DFT results

With HSE06 ΔSCF on r2SCAN+rVV10 geometries, we obtain for an F atom (bonded to N of the surface) of reacted F2 (split into F (on N) and F (on Hf)) on aminated monoclinic HfO2(001), with 3.8 bridging NH2 and 3.8 bridging OH per nm² (coverage 0.95 per nm²) (remark: its lab check passed, but had no case like this; the surface is metastable, as it has a lower form; other products may be lower; less sure, as electrons probably drifted into a level that the hole pulls down) a F 1s core-level binding energy (CLBE, from the surface's pre-adsorption vacuum level, aligned to one measured peak) of 691.61 eV.

Calculations on randomly located oxygen interstitial defects (O_i) in cubic Mo<sub>3</sub>Al (space group #223) (3.1 defects per 100 lattice sites) with GGA-PBEsol yield a root mean square deviation (RMSD) of atomic positions from the lattice sites of 0.09 Å, a largest eigenvalue of the strain tensor relative to the volume-matched perfect crystal, in any cell, accurate to within 2 points of 0.4 %, a mean coordination number (CN) of an interstitial with Al atoms of 1 and a mean coordination number (CN) of an interstitial with Mo atoms of 3.1.

With HSE06 hybrid DFT, we obtain for an In dangling bond (back-bonded to two As and one O) near the HfO<sub>2</sub>/In-terminated InAs(001) interface (0.3 Å into the InAs from interface 1, the upper cation-terminated (001) face of InAs against HfO2, total charge 0, reaction: In• + NH3 → In-NH2 + H) (remark: one path at one site in one model; the released atom ends up bonded, not free; not checked against measurements) an E<sub>a</sub>,rev of 0.92 eV.

Calculations on SiH<sub>3</sub> on the (0001) surface of ruthenium precovered with 6.9 chlorine atoms per nm² (simulation cell of 1.02 nm² in the surface plane) with rev-vdW-DF2 (remark: this method missed its lab check on clean surfaces) yield an E<sub>f</sub> (vs. SiH<sub>4</sub>(g), H<sub>2</sub>(g)) of -1.06 eV and a ΔΔE_ads vs. clean surface (positive = weaker binding) of 1.54 eV.

Calculations on a C atom (in C4H11O2Si; bonded to 3 H and C; one of 2 alike) of the adsorbed product of the step O-Si(OEt)3* → O-SiH(OEt)2* + MeCH=O (earlier: Si(OEt)4 binds at O-H and loses OEt as EtOH) on OH-terminated α-cristobalite SiO<sub>2</sub>(101) bearing 4.9 single Si–OH groups per square nanometer (adsorbate coverage of 0.61 per nm²) with HSE06 ΔSCF on r2SCAN+rVV10 geometries (remark: its lab check passed, but had no case like this; the product may have lower forms) yield a C 1s core-level binding energy (CLBE, from the surface's pre-adsorption vacuum level, aligned to one measured peak) of 290.58 eV.

Calculations on the gas-phase protolysis MoOCl3 + (CH3)3CNH2 → MoO((CH3)3CNH)Cl2 + HCl with transition-state theory with Eckart tunneling on r2SCAN-D4//ωB97X-D3(BJ) (remark: the same calculation in ωB97M-V missed its lab check on rates; the pair may be trapped as a complex) yield a log10 of the high-pressure-limit rate constant (cm³ molecule⁻¹ s⁻¹) at 100 °C of -18.4, a log10 of the high-pressure-limit rate constant (cm³ molecule⁻¹ s⁻¹) at 200 °C of -17.9, a log10 of the high-pressure-limit rate constant (cm³ molecule⁻¹ s⁻¹) at 300 °C of -17.5 and a log10 of the high-pressure-limit rate constant (cm³ molecule⁻¹ s⁻¹) at 400 °C of -17.2.

Calculations on Mo replacing Al in α-alumina (charge -1, spin 1, about C3 symmetry, nucleus: Mo with 6 O at 2.10 to 2.12 Å, part of the defect and with the most spin) with PBEsol on HSE06 geometries (remark: not checked against measurements) yield a quadrupole coupling constant e²qQ/h of ⁹⁵Mo of 6.74 MHz.

With HSE06-D3(BJ)//r2SCAN+rVV10, we obtain for the reaction Cr(acac)2* + F* + Hacac(g) → Cr(acac)3* + HF(g) at a top Cr atom (originally bonded to 5 F) on CrF3(01-12) at its fivefold site (1.27 nm² cell) (remark: not checked against measurements; a state may be metastable; crowded by its periodic images) an energy of reaction for ligand uptake of 1.73 eV.

Calculations on the aqueous equilibrium [WO2(C2H3O2)(OH)(H2O)2] + C2H4O2 ⇌ [WO2(C2H4O2)2(OH)2] + H2O (ligand, in any protonation state: acetate) with ωB97M-V/C-PCM//B3LYP-D4 with no outer waters (remark: not checked against measurements, and ωB97M-V/SMD's mean absolute error on binding constants is 9.3 log units) yield a log_10 K (25 °C) of -0.1.

Calculations on the surface reaction SiH<sub>4</sub>* + I* ⟶ SiH<sub>3</sub>* + HI* over Si-terminated TaSi<sub>2</sub>(10-12) with 6.5 nm⁻² of preadsorbed I (simulation cell of 1.53 nm² in the surface plane) with harmonic transition-state theory on r2SCAN+rVV10//rev-vdW-DF2 (remark: the same calculation in rev-vdW-DF2 missed its lab check on clean surfaces' barriers; the surface itself rearranges; an adsorbed state may be short-lived; the barrier may be far too high, as the path may not begin at the reactant's lowest pose; the search may have missed a lower arrangement of the layer) yield a base-10 logarithm of the per-site forward rate constant in s⁻¹ at 200 °C and unit coverages of -3.3, a base-10 logarithm of the per-site forward rate constant in s⁻¹ at 300 °C and unit coverages of -0.9 and a base-10 logarithm of the per-site forward rate constant in s⁻¹ at 400 °C and unit coverages of 0.7.

With PBEsol ΔSCF on HSE06 geometries, we obtain for an O atom (bonded to 3 Hf at 1.97 to 2.08 Å; 3.0 Å from the defect's centre; 0.6 Å into the amorphous HfO2 from the SiO2/HfO2 interface nearest the channel's upper face) at an O vacancy (charge +2; 1.6 Å into the amorphous HfO2 from the SiO2/HfO2 interface nearest the channel's upper face) in a stack of HfO<sub>2</sub>/SiO<sub>2</sub> on a (001)-oriented silicon substrate (remark: atoms' shifts narrowly missed their lab check; one small model of the interface; includes a wider rearrangement of the stack; atoms move off their sites; the defect has rebonded away from its first site; a final state kept from drawing electrons into an empty level; without the defect, a final state kept from drawing electrons into an empty level) a screening part of the defect-induced O 1s core-level shift (same atom, with vs. without the defect) of 0.13 eV.

Calculations on the attack of F⁻(aq) that cleaves the Ti–O linkage in TiF<sub>3</sub>–OSi(OH)<sub>3</sub> (a molecular model of titanium silicate) (+3 explicit H₂O, c(etchant) = 1 mol/L, metal first coordinates the entering group, alternative to the most favorable path found) with PBE0-D3(BJ)/SMD//B3LYP-D4 (remark: this method missed its lab check; the vibrations don't confirm a saddle; the metal has fewer neighbors than in many solids, so may react far more easily than its film; the metal may hold too few waters; ωB97M-V's barriers on metals are below measured ones; forms with a further bridge, which can be much lower, were left out) yield a free energy of activation ΔG<sub>act</sub> (25 °C, max. rise from reactants or any prior minimum) of 44.8 kJ mol⁻¹.

With r2SCAN+rVV10, we obtain for Zn_6 on NH-terminated TiN(111), NH filling every site of the next N layer (unreacted adsorbed state) (remark: this method missed its lab check; an idealized termination) a total energy difference, heaped or upright configuration minus flat-lying configuration of -0.57 eV.

With r2SCAN+rVV10, we obtain for boron-doped anatase TiO<sub>2</sub> (12 f.u. cell, 3 Ti → B, 1 additional B inserted interstitially) (lowest-energy configuration found, zero stress, space group P1) (remark: not checked against measurements) an effective coordination number (ECoN) of B of 3.2 and a maximum atomic displacement of O relative to its ideal position of 1.13 Å.

Calculations on In on Sn's site next to In on Sn's site in rutile SnO2 (space group P42/mnm) (charge -1, spin 1/2, about Cs symmetry, nucleus: In with 6 O at 2.09 to 2.25 Å, part of the defect, 2.25 Å from the atom with the most spin) with PBEsol on HSE06 geometries (remark: the isotropic part lacks core polarization) yield a ¹¹⁵In isotropic hyperfine constant of -66.4 MHz and an anisotropic ¹¹⁵In hyperfine interaction constant b (A∥ = a + 2b) of -1.27 MHz.

Calculations on P replacing N adjacent to a missing N atom in GaN (gallium nitride) (net magnetization 0 μB (q = +1), 1 μB (q = 0), metastable geometry for q = +1) with r2SCAN meta-GGA (remark: such values missed their lab check) yield a spectral width of the emission at T = 0 K (h⁺ capture, initial q = 0) of 0.38 eV.

Calculations on the vapor-phase conversion of IrCl3 into IrHCl3I via HI oxidative addition with ωB97M-V//ωB97X-D3(BJ) (remark: this method missed its lab check on activation energies; strong spin-orbit coupling is left out) yield a H(TS) − H(separated reactants) at 298 K on the triplet (S = 1) surface of -33.9 kJ mol⁻¹.

With r2SCAN+rVV10, we obtain for antipolar orthorhombic (Pbca) ZrO2 with N on 1.56% of the anion sites and H on 1.56% of the anion sites (stress-free, Zr32O62NH cell) a Zr effective coordination number of 6.8, a mean bond length at Zr sites of 2.150 Å, an O effective coordination number of 3.4, a mean bond length at O sites of 2.147 Å, a N effective coordination number of 4.0 and a mean bond length at N sites of 2.139 Å.

With rev-vdW-DF2, we obtain for the reaction Cu(Cp)* + H* → Cu* + CpH* on Al/Cu-terminated θ-CuAl2(101) (remark: this method puts whole depositions too far uphill) an energy of reaction with all species adsorbed separately of 0.46 eV.

Calculations on the reaction PH2C(CH3)3(g) → PHC(CH3)3* + H* (dissociative adsorption; PHC(CH3)3 goes to the Al atom and H to the As atom) at two bonded surface atoms (bare Al and bare As) on clean AlAs(110) (1.36 nm² cell) with r2SCAN+rVV10 yield a change in the supercell dipole moment along the outward surface normal from the pre-reaction surface to the TS of 0.31 e Å, a net charge on the reacting As atom from Hirshfeld population analysis of the transition state of -0.17 e, a net charge on the reacting Al atom from Hirshfeld population analysis of the transition state of 0.19 e, a net charge on the reacting P atom from Hirshfeld population analysis of the transition state of 0.05 e, a net charge on the reacting H atom from Hirshfeld population analysis of the transition state of -0.01 e and a surface-normal dipole change per cell (outward positive), from the surface before the step to the adsorbed products of 0.04 e Å.

Calculations on gaseous HfH3(CH3O) with ωB97X-D3(BJ) yield an electric dipole moment of 2.43 D.

Calculations on the reactant complex of the gas-phase reaction Zr(N(CH3)2)4 + C6H5OH → Zr(OC6H5)(N(CH3)2)3 + HN(CH3)2 (singlet; second reactant: a molecular model of a phenolic hydroxyl; surface modeled: an oxidised carbon mask, or a resist) with ωB97M-V//ωB97X-D3(BJ) (remark: not checked against measurements) yield a H − H(separated reactants) at 298 K of -45.1 kJ mol⁻¹.

Calculations on substitutional Ru (on Si) at the (101) twin interface in Strukturbericht C54 TiSi<sub>2</sub> (solute coverage 2.49 nm⁻², axes a < b < c) with PBEsol + Landauer transport (remark: the same calculation in r2SCAN missed its lab check on pure metals' clean boundaries; may not be converged) yield an additional specific resistance due to the solute of 0.73 fΩ m², an area-normalized resistance of 1.70 fΩ m², a mean probability of electron backscattering at the interface of 52.2 % and an area-normalised Landauer conductance, G/A of 0.3072 ×10¹⁵ S/m².

Calculations on an In atom (bonded to 5 O; 3.19 Å from the defect) (the higher in coupling of 2 such) at interstitial H (charge +1; as a hydroxyl; nearest metals In at 2.5 Å, In at 2.6 Å, In at 2.7 Å, In at 2.8 Å and In at 3.2 Å) in a-InZnO (In:Zn = 5:1) with HSE06 on r2SCAN geometries (remark: such values missed their lab check, which had only other elements; a learned potential made the glass) yield a ¹¹⁵In quadrupolar coupling constant C_Q of 312 MHz.